DFT results

Within PBEsol ΔSCF on r²SCAN+rVV10 geometries, an S atom (in F2S, which has no bond to the surface; bonded to 2 F; accepting an H bond from O) of reacted SF4 (split into F2S (with no bond to the surface) and 2 × F (on Si)) on Si(100)-(2×1), with one OH and one H on each dimer, and every OH on the same side of the row (coverage 0.85 per nm²) (remark: not checked against measurements; the surface is metastable, as it has a lower form; other products may be lower; less sure, as electrons probably drifted into a level that the hole pulls down; a charge-transfer final state, so the main line may lie higher) is found to have a S 2p3/2 chemical shift referenced to the sulfur atom bonded to 4 F in the free SF4 molecule of -6.84 eV.

Within r²SCAN ΔSCF on r²SCAN+rVV10 geometries, an S atom (bonded to 3 Co of the surface) of reacted COS (split into CO (on Co) and S (on Co)) on clean Co(0001) surface (1.19 nm⁻² coverage) (remark: not checked against measurements; other products may be lower) is found to have a BE(S 2p3/2) + Φ(adsorbate-free surface) − BE(S 2p3/2, S bonded to C in COS gas) of -4.82 eV, a S 2p3/2 BE shift, initial-state part (adsorbate-free surface WF added, reference: S bonded to C in gas-phase COS) of -0.39 eV and an electronic relaxation part of the work-function-corrected sulfur 2p3/2 XPS shift vs. S attached to C in COS vapour (Φ of the adsorbate-free surface added) of -4.43 eV.

An S atom (bonded to H and C, and to Hf of the surface; donating an H bond to O) of intact adsorbed MeSH on bare monoclinic-phase HfO2 (-111) substrate (0.76 nm⁻² coverage) was studied in r²SCAN ΔSCF on r²SCAN+rVV10 geometries (remark: not checked against measurements; at best metastable, as a reacted form is lower), where its core-level S 2p3/2 binding-energy shift (relative to S bonded to H and C in gaseous MeSH) equals -0.79 eV, its initial-state part of the S 2p3/2 shift (relative to S bonded to H and C in gaseous MeSH) equals 0.99 eV and its final-state (screening) part of the S 2p3/2 shift (relative to S bonded to H and C in gaseous MeSH) equals -1.78 eV.

Within PBEsol ΔSCF on r²SCAN+rVV10 geometries, an S atom (in C2H5S; bonded to C, and to Si of the surface) of reacted EtSH (split into C2H5S (on Si) and H (on C)) on bare 4H-SiC(11-20) (0.93 nm⁻² coverage) (remark: not checked against measurements; other products may be lower) is found to have a S 2p3/2 binding energy minus that of S attached to H and C in gaseous CH3CH2SH of -2.12 eV.

Within r²SCAN ΔSCF on r²SCAN+rVV10 geometries, an S atom (in F4S, which has no bond to the surface; bonded to 4 F) of reacted SF6 (split into F4S (with no bond to the surface) and 2 × F (on Ti)) on TiN(111) with a complete NH monolayer at the would-be N positions (1.08 nm⁻² coverage) (remark: not checked against measurements; an idealized termination; other products may be lower; a charge-transfer final state, so the main line may lie higher) is found to have a XPS chemical shift of S 2p3/2 vs. S bonded to 6 F in SF6(g) (adsorbate-free surface work function added) of -9.20 eV and a final-state (FS) term of the S 2p3/2 CLS (ref. S bound to 6 F in SF6 gas, adsorbate-free surface WF added) of -4.05 eV.